First-principles data

Crystal & Space group & Case & Functional & Calculated bandgap energy [eV] \\
\hline
Al$_{5}$P$_{4}$As & No. 82 & at 1 GPa & mBJ & 2.33 \\